DFT results

When the (1 0 0) surface of Bi1 Mg8 [I4/mmm] (9.7 Å film) is calculated with DFT-LDA (remark: doubtful: it includes the strain energy of another functional's geometry), the E<sub>surf</sub> is 0.8 J/m^2.
When the (110) surface of ZrPtCuAl [F-43m] (4.5 Å film) is calculated with DFT (PBEsol), the E<sub>surf</sub> is 1.8 J/m^2.
When the (0 0 1) surface of As1 Bi1 Sr1 [Cmcm] (4.3 Å film) is calculated with optB88-vdW (remark: doubtful: it includes the strain energy of another functional's geometry), the E<sub>surf</sub> is 0.5 J/m^2.
When the (1 0 0) surface of Cd2 Mg1 S5 Zn2 [Imm2] (7.9 Å film) is calculated with HSE06 hybrid DFT, the E<sub>surf</sub> is 0.4 J/m^2.
When the (0 0 1) surface of Ba1 Cu1 Ga2 [Cmcm] (14.2 Å film) is calculated with HSE06 hybrid DFT (remark: doubtful: it includes the strain energy of another functional's geometry), the E<sub>surf</sub> is 0.8 J/m^2.
When the (1 0 0) surface of Co1 Si1 Y1 [P4/nmm] (3.9 Å film) is calculated with HSE06 hybrid DFT (remark: doubtful: it includes the strain energy of another functional's geometry), the E<sub>surf</sub> is 1.9 J/m^2.
When the (0 0 1) surface of Mo5 Nb6 Rh1 [Immm] (20.3 Å film) is calculated with PET-OMat-S (machine-learned potential), the E<sub>surf</sub> is 2.7 J/m^2.
When the (110) surface of Au8Ag [I4/mmm] (12.2 Å film) is calculated with HSE06 hybrid DFT (remark: doubtful: it includes the strain energy of another functional's geometry), the E<sub>surf</sub> is 0.9 J/m^2.
We ran r2SCAN meta-GGA on the (10-10) surface of Al3 Ge2 Pt1 Y3 [P-62m] (6.0 Å film) and found that its E<sub>surf</sub> is 1.2 J/m^2.
We ran DFT (PBEsol) on the (1 0 1) surface of rutile tungsten dioxide [P4<sub>2</sub>/mnm] (4.7 Å film) and found that its E<sub>surf</sub> is 1.4 J/m^2.
We ran rMS-RPBEl on the (10-11) surface of Fe1 Rh4 Si2 [R-3m] (3.5 Å film) (remark: doubtful: it includes the strain energy of another functional's geometry) and found that its E<sub>surf</sub> is 2.1 J/m^2.
We ran DFT-LDA on the (1 1 0) surface of Mn1 Ta1 Ti1 [I4mm] (10.7 Å film) (remark: doubtful: it includes the strain energy of another functional's geometry) and found that its E<sub>surf</sub> is 2.6 J/m^2.